Computed values

According to PBEsol, tetragonal AgCu7 (space group P4/mmm, #123) has a mean density of states in a window of roughly ±0.2 eV centred on E_F of 0.287 states/eV per atom, a Hill-averaged shear modulus G_H of 57.25 GPa, an isotropic Young's modulus in the Voigt–Reuss–Hill (VRH) scheme of 153.4 GPa, an elastic stiffness coefficient c11 of 255.5 GPa, an elastic stiffness coefficient c12 of 85.74 GPa and an elastic stiffness coefficient c13 of 142.4 GPa.

According to r²SCAN+D4, the (100) surface of CeCu2Si2 (space group I4/mmm) (4.0 Å film) has a mean density of states in a window of roughly ±0.2 eV centred on E_F of 1.987 states/eV per atom.

According to HISS, rhombohedral Sc4Co2Cu (space group R-3m, #166) has a mean density of states in a window of roughly ±0.2 eV centred on E_F of 0.436 states/eV per atom.

According to HSE06+D3(BJ), a two-dimensional structure of rhombohedral Hf2TaS3Se3 (space group R3, #146) (2 layers) has a mean density of states in a window of roughly ±0.2 eV centred on E_F of 0.351 states/eV per atom.

At the r2SCAN level, a (100)-oriented tetragonal BaCaLa surface (space group P4/nmm, #129) (9.8 Å film) shows a mean density of states in a window of roughly ±0.2 eV centred on E_F of 1.597 states/eV per atom.

According to PBEsol, the (0001) surface of RuNi2Cu2 (space group R-3m) (10.2 Å film) has a mean density of states in a window of roughly ±0.2 eV centred on E_F of 0.859 states/eV per atom.

At the HSE06 level, a (010)-oriented monoclinic VHf2NbC4 surface (space group C2/m, #12) (6.3 Å film) shows a mean density of states in a window of roughly ±0.2 eV centred on E_F of 0.227 states/eV per atom.

According to HSE06, a (0001)-oriented trigonal WCuAl surface (space group P3112, #151) (10.6 Å film) has a mean density of states in a window of roughly ±0.2 eV centred on E_F of 0.467 states/eV per atom.